Relaxed structures from a DFT study of interstitial Cl at the perfect screw dislocation in Ge (Fd-3m)

They can include metastable forms and reference structures, such as a clean host or a free molecule. Learned potentials proposed many of the starting structures, and made any amorphous part.

The defect in the dipole's cell (ClGe576, charge -1), relaxed in r2SCAN:
577
Lattice="21.2816 -19.7002 2.0054 20.7081 19.7002 -2.014 0 0 16.0607" pbc="T T T"
Ge 30.173 10.248 -1.015
Ge 27.842 9.466 -0.776
Ge 13.868 6.9 -0.655
Ge 13.873 9.358 -0.721
Ge 25.528 6.192 -0.558
Ge 16.188 10.207 -0.582
Ge 23.176 10.287 -0.571
Ge 16.185 12.669 -0.55
Ge 25.487 13.601 -0.62
Ge 18.556 6.136 -0.485
Ge 20.869 6.984 -0.477
Ge 20.858 9.443 -0.524
Ge 23.169 12.749 -0.519
Ge 18.501 13.51 -0.474
Ge 18.587 3.678 -0.336
Ge 18.474 15.969 -0.34
Ge 20.781 16.825 -0.318
Ge 20.719 19.28 -0.064
Ge 16.452 0.375 -0.026
Ge 23.336 0.437 -0.016
Ge 40.808 0.404 -0.003
Ge 14.194 -0.478 0.052
Ge 5.843 0.474 0.082
Ge 25.766 -3.655 0.428
Ge 14.118 -2.942 0.375
Ge 5.715 2.922 0.37
Ge 36.054 3.614 0.376
Ge 33.729 2.752 0.501
Ge 28.092 -2.819 0.574
Ge 8.049 3.671 0.628
Ge 11.828 -6.299 0.742
Ge 11.839 -3.879 0.666
Ge 8.047 6.15 0.734
Ge 30.46 -6.959 0.886
Ge 31.356 6.959 0.862
Ge 31.356 9.423 0.939
Ge 30.463 -9.43 0.959
Ge 10.361 9.42 1.014
Ge 9.473 -6.99 1.076
Ge 10.362 6.952 1.093
Ge 32.772 -6.144 1.224
Ge 29.022 6.206 1.208
Ge 12.697 10.196 1.234
Ge 32.759 -3.656 1.333
Ge 29.018 3.755 1.288
Ge 26.669 10.313 1.261
Ge 26.672 12.774 1.332
Ge 7.068 -2.774 1.433
Ge 12.756 2.795 1.407
Ge 15.055 6.1 1.399
Ge 17.364 9.4 1.441
Ge 24.35 9.474 1.418
Ge 15.01 13.489 1.443
Ge 22.041 6.17 1.538
Ge 17.373 6.941 1.494
Ge 24.356 7.013 1.456
Ge 19.681 10.244 1.482
Ge 19.671 12.702 1.524
Ge 21.984 13.548 1.512
Ge 4.751 -3.634 1.553
Ge 35.099 -2.929 1.579
Cl 31.011 0.261 1.598
Ge 26.715 2.925 1.605
Ge 15.074 3.64 1.553
Ge 10.76 -0.57 1.673
Ge 19.764 2.856 1.706
Ge 22.069 3.71 1.682
Ge 21.952 16.006 1.655
Ge 34.932 -0.481 1.851
Ge 17.545 -0.457 2.042
Ge 24.509 -0.382 2.048
Ge 2.293 0.443 1.981
Ge 12.976 0.367 1.966
Ge 19.845 0.402 1.994
Ge 37.268 0.369 1.973
Ge 26.811 0.482 2.011
Ge 6.981 -0.34 2.11
Ge 20.04 -16.84 2.262
Ge 22.345 -15.983 2.289
Ge 22.26 -3.689 2.319
Ge 17.6 -2.914 2.283
Ge 37.251 2.819 2.33
Ge 22.319 -13.525 2.429
Ge 19.963 -6.998 2.442
Ge 15.291 -3.759 2.384
Ge 24.575 -2.837 2.379
Ge 4.544 3.741 2.384
Ge 17.65 -12.769 2.468
Ge 24.635 -12.683 2.509
Ge 17.647 -10.305 2.523
Ge 24.635 -10.222 2.547
Ge 19.966 -9.459 2.483
Ge 15.302 -6.216 2.521
Ge 22.28 -6.15 2.458
Ge 15.327 -13.613 2.556
Ge 26.957 -6.913 2.635
Ge 10.629 -2.894 2.611
Ge 12.984 -9.503 2.727
Ge 26.952 -9.374 2.692
Ge 12.989 -7.051 2.736
Ge 29.309 -3.622 2.736
Ge 32.512 3.632 2.654
Ge 29.291 -6.103 2.83
Ge 9.203 3.006 2.762
Ge 32.537 6.102 2.796
Ge 9.109 0.596 3.046
Ge 30.175 10.265 3.005
Ge 33.978 -7.048 3.228
Ge 8.301 -6.128 3.155
Ge 11.551 6.111 3.171
Ge 27.832 7.052 3.236
Ge 27.835 9.501 3.234
Ge 8.319 -3.655 3.277
Ge 30.178 2.966 3.276
Ge 11.555 3.641 3.315
Ge 13.869 9.39 3.292
Ge 31.618 -2.854 3.38
Ge 13.877 6.926 3.361
Ge 16.192 10.213 3.43
Ge 23.173 10.281 3.441
Ge 25.484 13.583 3.386
Ge 18.548 6.129 3.526
Ge 25.523 6.203 3.459
Ge 20.863 6.976 3.535
Ge 20.855 9.436 3.488
Ge 16.183 12.673 3.459
Ge 23.166 12.741 3.491
Ge 18.498 13.516 3.538
Ge 36.272 -3.751 3.585
Ge 3.547 -2.834 3.623
Ge 16.267 2.814 3.621
Ge 25.54 3.744 3.612
Ge 38.583 -2.91 3.688
Ge 23.234 2.897 3.713
Ge 18.579 3.669 3.673
Ge 18.474 15.976 3.672
Ge 20.78 16.827 3.698
Ge 38.527 -0.451 3.918
Ge 3.385 -0.39 3.974
Ge 21.022 -0.421 4.021
Ge 16.314 0.368 3.994
Ge 23.308 0.442 4
Ge 33.934 0.366 4.02
Ge 40.832 0.402 3.976
Ge 20.704 19.282 3.969
Ge 13.995 -0.492 4.101
Ge 27.978 -0.31 4.125
Ge 5.643 0.459 4.059
Ge 23.52 -16.805 4.269
Ge 18.856 -16.031 4.302
Ge 18.771 -3.732 4.307
Ge 21.077 -2.876 4.289
Ge 21.145 -12.722 4.446
Ge 18.792 -6.19 4.442
Ge 14.117 -2.94 4.389
Ge 5.715 2.922 4.386
Ge 36.074 3.638 4.402
Ge 18.828 -13.57 4.453
Ge 25.807 -13.502 4.519
Ge 21.14 -10.261 4.493
Ge 16.478 -9.491 4.547
Ge 23.459 -9.417 4.54
Ge 16.478 -7.031 4.516
Ge 23.456 -6.954 4.494
Ge 25.765 -3.635 4.459
Ge 31.775 -0.621 4.547
Ge 33.762 2.798 4.535
Ge 14.158 -12.793 4.616
Ge 25.775 -6.105 4.601
Ge 11.783 -3.689 4.641
Ge 28.084 -2.775 4.623
Ge 28.129 -12.687 4.696
Ge 14.164 -10.336 4.684
Ge 28.13 -10.23 4.714
Ge 11.783 -6.168 4.743
Ge 29.988 0.973 4.699
Ge 7.994 3.857 4.684
Ge 8.003 6.277 4.764
Ge 30.468 -6.985 4.899
Ge 31.347 6.967 4.874
Ge 30.459 -9.447 4.969
Ge 10.367 9.424 5.03
Ge 31.36 9.428 4.952
Ge 9.468 -6.969 5.101
Ge 10.358 6.964 5.102
Ge 32.826 -6.304 5.229
Ge 28.987 6.317 5.244
Ge 32.829 -3.886 5.313
Ge 28.982 3.897 5.291
Ge 12.703 10.191 5.278
Ge 26.66 10.316 5.285
Ge 7.077 -2.816 5.414
Ge 15.052 6.086 5.411
Ge 24.343 9.476 5.435
Ge 26.657 12.772 5.356
Ge 12.766 2.757 5.453
Ge 17.371 6.934 5.509
Ge 24.347 7.018 5.472
Ge 17.364 9.397 5.453
Ge 19.683 10.243 5.495
Ge 19.675 12.704 5.535
Ge 15.022 13.479 5.466
Ge 21.991 13.552 5.524
Ge 4.757 -3.658 5.556
Ge 35.107 -2.937 5.601
Ge 26.712 2.947 5.635
Ge 15.083 3.619 5.571
Ge 22.035 6.172 5.552
Ge 9.077 0.549 5.687
Ge 19.753 2.858 5.719
Ge 22.056 3.713 5.697
Ge 21.963 16.012 5.666
Ge 35.198 -0.47 5.911
Ge 17.547 -0.457 6.004
Ge 6.86 -0.387 5.974
Ge 2.294 0.439 6.043
Ge 19.832 0.403 5.976
Ge 37.456 0.375 5.997
Ge 26.691 0.477 6.005
Ge 24.416 -0.379 6.079
Ge 12.857 0.323 6.129
Ge 20.04 -16.845 6.271
Ge 22.347 -15.995 6.299
Ge 22.245 -3.693 6.336
Ge 17.593 -2.912 6.288
Ge 37.275 2.818 6.343
Ge 22.323 -13.536 6.441
Ge 15.288 -3.76 6.402
Ge 24.549 -2.832 6.397
Ge 4.541 3.739 6.395
Ge 17.653 -12.759 6.487
Ge 24.638 -12.695 6.524
Ge 17.648 -10.3 6.541
Ge 19.965 -9.457 6.501
Ge 19.957 -6.999 6.462
Ge 15.304 -6.217 6.528
Ge 22.271 -6.152 6.476
Ge 15.336 -13.602 6.584
Ge 24.631 -10.237 6.561
Ge 26.951 -6.962 6.643
Ge 9.204 2.872 6.63
Ge 32.491 3.582 6.631
Ge 12.981 -9.491 6.71
Ge 26.957 -9.425 6.7
Ge 12.983 -7.033 6.699
Ge 29.286 -3.695 6.731
Ge 29.278 -6.158 6.843
Ge 10.63 -3.022 6.775
Ge 32.501 6.068 6.807
Ge 30.169 10.259 7.019
Ge 31.829 -0.736 7.092
Ge 10.729 -0.613 7.062
Ge 30.164 2.725 7.106
Ge 8.279 -6.127 7.18
Ge 11.531 6.104 7.181
Ge 33.99 -7.06 7.292
Ge 8.278 -3.657 7.325
Ge 31.65 -3.128 7.294
Ge 11.515 3.631 7.301
Ge 27.808 7.091 7.278
Ge 13.878 9.348 7.308
Ge 27.823 9.525 7.27
Ge 13.872 6.893 7.374
Ge 16.193 10.2 7.447
Ge 25.487 13.598 7.414
Ge 18.554 6.138 7.544
Ge 25.51 6.21 7.476
Ge 20.857 9.445 7.506
Ge 23.174 10.291 7.46
Ge 16.193 12.66 7.477
Ge 23.167 12.752 7.511
Ge 36.289 -3.763 7.594
Ge 3.568 -2.836 7.628
Ge 16.282 2.823 7.648
Ge 25.52 3.751 7.627
Ge 20.867 6.985 7.552
Ge 18.506 13.505 7.555
Ge 38.594 -2.915 7.711
Ge 23.216 2.901 7.731
Ge 18.585 3.68 7.694
Ge 18.483 15.964 7.689
Ge 20.788 16.822 7.712
Ge 33.916 0.297 7.913
Ge 38.566 -0.46 7.98
Ge 3.524 -0.389 7.997
Ge 20.946 -0.422 8.045
Ge 16.453 0.377 8
Ge 23.226 0.446 8.021
Ge 40.838 0.405 8.017
Ge 20.731 19.278 7.965
Ge 14.194 -0.475 8.08
Ge 27.853 -0.39 8.06
Ge 5.842 0.472 8.11
Ge 23.515 -16.805 8.292
Ge 18.87 -16.024 8.318
Ge 18.755 -3.731 8.322
Ge 21.059 -2.878 8.304
Ge 30.103 0.5 8.327
Ge 14.119 -2.939 8.404
Ge 5.715 2.919 8.399
Ge 36.053 3.614 8.406
Ge 18.838 -13.567 8.465
Ge 25.809 -13.504 8.543
Ge 21.151 -12.723 8.458
Ge 21.141 -10.266 8.506
Ge 16.462 -7.038 8.534
Ge 23.449 -6.966 8.506
Ge 18.777 -6.192 8.457
Ge 25.745 -3.67 8.457
Ge 33.733 2.741 8.512
Ge 14.126 -12.796 8.628
Ge 16.465 -9.5 8.564
Ge 23.457 -9.424 8.553
Ge 25.768 -6.131 8.604
Ge 28.059 -2.821 8.611
Ge 14.137 -10.323 8.695
Ge 11.84 -3.876 8.696
Ge 8.048 3.667 8.659
Ge 28.123 -12.672 8.764
Ge 28.127 -10.22 8.761
Ge 11.828 -6.295 8.772
Ge 8.047 6.145 8.765
Ge 30.473 -6.992 8.918
Ge 31.332 6.95 8.881
Ge 30.466 -9.454 8.991
Ge 10.364 9.407 9.049
Ge 31.351 9.415 8.966
Ge 9.473 -6.982 9.109
Ge 10.362 6.943 9.127
Ge 29.006 3.778 9.176
Ge 28.987 6.221 9.214
Ge 32.81 -6.246 9.27
Ge 12.708 10.16 9.279
Ge 26.661 10.33 9.317
Ge 32.822 -3.796 9.37
Ge 12.756 2.797 9.44
Ge 15.055 6.101 9.434
Ge 26.667 12.786 9.378
Ge 7.067 -2.774 9.464
Ge 17.374 6.94 9.527
Ge 24.346 7.024 9.491
Ge 17.365 9.399 9.475
Ge 24.344 9.483 9.455
Ge 19.681 10.243 9.516
Ge 15.024 13.469 9.478
Ge 21.984 13.548 9.546
Ge 4.75 -3.636 9.584
Ge 35.129 -2.956 9.613
Ge 26.718 2.92 9.621
Ge 15.075 3.64 9.587
Ge 22.033 6.176 9.574
Ge 19.671 12.701 9.559
Ge 10.761 -0.567 9.705
Ge 19.753 2.859 9.743
Ge 22.055 3.716 9.72
Ge 21.952 16.005 9.69
Ge 35.087 -0.499 9.891
Ge 2.301 0.44 10.011
Ge 12.979 0.369 9.998
Ge 19.814 0.404 10.038
Ge 37.375 0.368 10
Ge 26.653 0.456 9.982
Ge 17.524 -0.457 10.081
Ge 24.389 -0.396 10.052
Ge 6.978 -0.34 10.141
Ge 20.046 -16.84 10.29
Ge 22.349 -15.984 10.319
Ge 22.236 -3.701 10.346
Ge 17.593 -2.915 10.315
Ge 15.287 -3.76 10.415
Ge 24.541 -2.846 10.395
Ge 37.261 2.818 10.355
Ge 4.545 3.74 10.415
Ge 22.322 -13.526 10.458
Ge 17.648 -12.772 10.496
Ge 24.636 -12.686 10.539
Ge 19.962 -9.465 10.512
Ge 19.954 -7.005 10.472
Ge 22.268 -6.159 10.486
Ge 15.326 -13.616 10.582
Ge 17.644 -10.31 10.553
Ge 24.634 -10.226 10.576
Ge 15.298 -6.218 10.552
Ge 10.63 -2.892 10.643
Ge 32.529 3.629 10.648
Ge 26.952 -9.384 10.72
Ge 26.958 -6.926 10.658
Ge 29.313 -3.657 10.731
Ge 12.977 -9.508 10.754
Ge 12.986 -7.055 10.766
Ge 9.202 3.005 10.794
Ge 32.535 6.1 10.808
Ge 29.297 -6.13 10.852
Ge 30.102 0.55 10.933
Ge 30.172 10.262 11.031
Ge 9.107 0.595 11.077
Ge 8.299 -6.123 11.189
Ge 30.172 2.979 11.157
Ge 11.551 6.109 11.207
Ge 34.002 -7.097 11.279
Ge 8.318 -3.651 11.31
Ge 31.655 -2.964 11.341
Ge 27.837 7.029 11.268
Ge 13.871 9.382 11.341
Ge 27.837 9.486 11.278
Ge 11.553 3.639 11.35
Ge 13.877 6.92 11.403
Ge 25.481 13.587 11.43
Ge 25.521 6.201 11.486
Ge 20.853 9.438 11.524
Ge 16.193 10.209 11.468
Ge 23.17 10.283 11.48
Ge 16.186 12.667 11.5
Ge 23.164 12.742 11.528
Ge 36.294 -3.773 11.617
Ge 25.534 3.741 11.614
Ge 18.547 6.13 11.563
Ge 20.861 6.978 11.573
Ge 18.499 13.515 11.576
Ge 38.599 -2.918 11.721
Ge 3.548 -2.837 11.658
Ge 16.265 2.814 11.658
Ge 23.231 2.895 11.744
Ge 18.576 3.67 11.712
Ge 18.474 15.974 11.713
Ge 20.779 16.827 11.735
Ge 27.986 -0.343 11.944
Ge 38.571 -0.459 11.962
Ge 3.384 -0.392 12.011
Ge 16.31 0.369 12.038
Ge 23.279 0.44 12.033
Ge 34.041 0.369 11.972
Ge 40.861 0.401 12.015
Ge 20.703 19.281 12.018
Ge 31.848 -0.631 12.133
Ge 13.992 -0.492 12.139
Ge 21 -0.422 12.063
Ge 5.641 0.459 12.094
Ge 23.523 -16.807 12.3
Ge 18.864 -16.029 12.331
Ge 18.766 -3.735 12.34
Ge 21.071 -2.878 12.321
Ge 14.116 -2.941 12.421
Ge 5.714 2.923 12.418
Ge 36.078 3.641 12.431
Ge 18.833 -13.569 12.481
Ge 25.808 -13.503 12.55
Ge 21.149 -12.721 12.476
Ge 21.141 -10.26 12.522
Ge 16.475 -7.034 12.546
Ge 23.455 -6.956 12.519
Ge 18.789 -6.193 12.473
Ge 25.752 -3.644 12.464
Ge 33.763 2.794 12.542
Ge 14.157 -12.795 12.64
Ge 16.475 -9.494 12.576
Ge 23.46 -9.418 12.568
Ge 25.776 -6.112 12.619
Ge 28.07 -2.781 12.587
Ge 28.129 -12.69 12.727
Ge 14.16 -10.339 12.712
Ge 28.131 -10.233 12.744
Ge 11.783 -3.691 12.672
Ge 7.993 3.859 12.715
Ge 11.781 -6.17 12.773
Ge 8.002 6.279 12.796
Ge 30.469 -6.991 12.928
Ge 31.354 6.954 12.887
Ge 30.46 -9.452 13
Ge 31.355 9.418 12.975
Ge 9.467 -6.971 13.131
Ge 10.357 6.969 13.135
Ge 10.364 9.43 13.065
Ge 29.021 6.194 13.228
Ge 32.83 -6.318 13.256
Ge 32.835 -3.902 13.328
Ge 29.021 3.737 13.262
Ge 12.696 10.208 13.318
Ge 26.665 10.303 13.323
Ge 7.077 -2.815 13.447
Ge 15.052 6.083 13.449
Ge 26.66 12.763 13.393
Ge 12.765 2.756 13.486
Ge 17.37 6.935 13.545
Ge 24.354 7.009 13.504
Ge 17.364 9.397 13.49
Ge 24.346 9.47 13.468
Ge 19.681 10.244 13.53
Ge 15.014 13.486 13.5
Ge 4.756 -3.655 13.595
Ge 35.113 -2.947 13.615
Ge 26.713 2.928 13.625
Ge 15.081 3.617 13.608
Ge 22.039 6.169 13.587
Ge 19.674 12.704 13.571
Ge 21.99 13.553 13.56
Ge 9.076 0.549 13.719
Ge 22.064 3.71 13.731
Ge 21.962 16.013 13.702
Ge 19.759 2.856 13.755
Ge 35.202 -0.481 13.924
Ge 26.796 0.474 13.941
Ge 17.554 -0.458 14.047
Ge 6.86 -0.387 14.007
Ge 24.491 -0.386 14.049
Ge 19.843 0.402 14.027
Ge 37.458 0.371 14.02
Ge 2.293 0.44 14.083
Ge 12.854 0.322 14.165
Ge 20.046 -16.845 14.302
Ge 22.351 -15.992 14.329
Ge 17.595 -2.913 14.323
Ge 15.289 -3.762 14.435
Ge 22.256 -3.687 14.363
Ge 24.569 -2.834 14.417
Ge 37.274 2.815 14.373
Ge 4.541 3.742 14.427
Ge 22.326 -13.533 14.472
Ge 17.658 -12.756 14.514
Ge 19.969 -9.453 14.53
Ge 19.963 -6.994 14.491
Ge 22.28 -6.148 14.503
Ge 15.34 -13.597 14.608
Ge 24.641 -12.691 14.554
Ge 17.651 -10.296 14.569
Ge 24.634 -10.232 14.591
Ge 15.303 -6.219 14.559
Ge 31.8 -0.661 14.631
Ge 12.978 -9.497 14.738
Ge 26.96 -9.418 14.728
Ge 12.981 -7.037 14.729
Ge 26.954 -6.952 14.666
Ge 29.272 -3.668 14.713
Ge 9.204 2.873 14.661
Ge 32.544 3.653 14.682
Ge 10.63 -3.024 14.806
Ge 32.531 6.123 14.832
Ge 29.278 -6.137 14.861
Ge 10.727 -0.615 15.095
Ge 8.279 -6.13 15.211
Ge 31.618 -3.013 15.229
Ge 11.53 6.107 15.211
Ge 33.975 -7.034 15.338
Ge 30.197 2.993 15.254
Ge 11.513 3.633 15.331
Ge 27.849 7.007 15.285
Ge 8.279 -3.66 15.357
Ge 36.272 -3.756 15.628
Ge 25.549 3.734 15.643
Ge 38.579 -2.91 15.745
Ge 3.565 -2.83 15.663
Ge 30.031 0.584 15.654
Ge 16.284 2.82 15.679
Ge 33.818 0.319 15.84
Ge 23.242 2.89 15.756
Ge 38.523 -0.457 16.031
Ge 3.524 -0.385 16.033
Ge 21.02 -0.418 16.074
Ge 27.853 -0.396 16.056
Ge 23.515 -16.802 16.325
Ge 18.87 -16.023 16.347
Ge 21.079 -2.873 16.337
Ge 18.769 -3.724 16.353
Ge 18.838 -13.565 16.495
Ge 21.152 -12.719 16.488
Ge 21.145 -10.26 16.536
Ge 23.458 -6.956 16.536
Ge 18.787 -6.184 16.488
Ge 25.81 -13.5 16.575
Ge 16.475 -9.488 16.593
Ge 23.462 -9.416 16.583
Ge 16.471 -7.029 16.564
Ge 25.78 -6.119 16.632
Ge 14.153 -12.77 16.657
Ge 14.149 -10.304 16.725
Ge 28.123 -12.663 16.795
Ge 28.127 -10.208 16.792
